Computed values

Within r²SCAN+rVV10 shifted to the HSE06 gap, C12H24MnN6O8 [P-1, no. 2] is found to have a direct absorption edge (α = 1 μm⁻¹) of 3.24 eV, a calculated offset of the absorption onset above the band gap of 0.19 eV, a direct absorption edge (α = 10 μm⁻¹) of 4.83 eV, an optical absorption coefficient for vertical transitions at a wavelength of 589 nm of 0.00 per μm and a limiting efficiency of a 0.5-micrometre-thick solar cell based on the direct absorption spectrum of 1.6 %. Within r²SCAN shifted to the HSE06 gap, monoclinic RbH2PO4 [P2_1/m, no. 11] is found to have a direct absorption edge (α = 1 μm⁻¹) of 8.52 eV, a calculated offset of the absorption onset above the band gap of 1.45 eV, a direct absorption edge (α = 10 μm⁻¹) of 9.16 eV, an optical absorption coefficient for vertical transitions at a wavelength of 589 nm of 0.00 per μm and a limiting efficiency of a 0.5-micrometre-thick solar cell based on the direct absorption spectrum of 0.0 %.